Computed values

Task: estimate the hybrid DFT (HSE06) result for silver substituting for gallium in beta-Ga2O3 (space group C2/m, monoclinic) (charge 0, spin 1, on the Ga site with 6 O at a mean 2.00 Å, about Cs symmetry, nucleus: Ga with 4 O at 1.83 to 1.86 Å, 3.36 Å from the atom with the most spin, mean of 2 alike) (remark: the isotropic part lacks core polarization).
Answer: principal ⁶⁹Ga hyperfine value (smallest in size) -8.36 MHz, principal ⁶⁹Ga hyperfine value (middle in size) -11.1 MHz and principal ⁶⁹Ga hyperfine value (largest in size) -11.9 MHz

Q: What does hybrid DFT (HSE06) give for Ga on Mg's site next to Li on Mg's site in MgO (space group Fm-3m) (charge +1, spin 1/2, about Cs symmetry, nucleus: Ga with 6 O at 1.99 to 2.06 Å, part of the defect, 3.61 Å from the atom with the most spin) (remark: HSE06, which gave the structure, may spread the hole too far; the isotropic part lacks core polarization)?
A: The principal ⁶⁹Ga hyperfine value (smallest in size) is -3.49 MHz, the principal ⁶⁹Ga hyperfine value (middle in size) is -4.44 MHz and the principal ⁶⁹Ga hyperfine value (largest in size) is -4.56 MHz.

Q: What does hybrid DFT (HSE06) give for molybdenum substituting for gallium in wurtzite GaN (charge +1, spin 1, about C3v symmetry, nucleus: Ga with 4 N at 1.93 to 1.98 Å, 3.24 Å from the atom with the most spin, mean of 6 alike) (remark: the isotropic part lacks core polarization)?
A: The principal ⁶⁹Ga hyperfine value (smallest in size) is 38.4 MHz, the principal ⁶⁹Ga hyperfine value (middle in size) is 38.5 MHz and the principal ⁶⁹Ga hyperfine value (largest in size) is 45.8 MHz.

Q: What does hybrid DFT (HSE06) give for gallium substituting for tin paired with gallium substituting for tin in rutile SnO2 (charge -1, spin 1/2, about Cs symmetry, nucleus: Ga with 6 O at 1.94 to 2.17 Å, part of the defect, 2.17 Å from the atom with the most spin) (remark: the isotropic part lacks core polarization)?
A: The principal ⁶⁹Ga hyperfine value (smallest in size) is -34.6 MHz, the principal ⁶⁹Ga hyperfine value (middle in size) is -35.5 MHz and the principal ⁶⁹Ga hyperfine value (largest in size) is -36.8 MHz.

Task: estimate the hybrid DFT (HSE06) result for Na on Ga's site in zinc-blende GaAs (space group F-43m) (charge -1, spin 1/2, about C3v symmetry, nucleus: Ga with 4 As at 2.44 to 2.45 Å, 5.84 Å from the atom with the most spin, mean of 3 alike) (remark: the isotropic part lacks core polarization).
Answer: principal ⁶⁹Ga hyperfine value (smallest in size) 8.16 MHz, principal ⁶⁹Ga hyperfine value (middle in size) 8.77 MHz and principal ⁶⁹Ga hyperfine value (largest in size) 22.1 MHz

Q: What does hybrid DFT (HSE06) give for the phosphorus vacancy paired with magnesium substituting for gallium in cubic GaP (charge -1, spin 1/2, about Cs symmetry, nucleus: Ga with 4 P at 2.35 to 2.36 Å, 3.95 Å from the atom with the most spin, mean of 2 alike) (remark: the isotropic part lacks core polarization)?
A: The principal ⁶⁹Ga hyperfine value (smallest in size) is 111 MHz, the principal ⁶⁹Ga hyperfine value (middle in size) is 113 MHz and the principal ⁶⁹Ga hyperfine value (largest in size) is 130 MHz.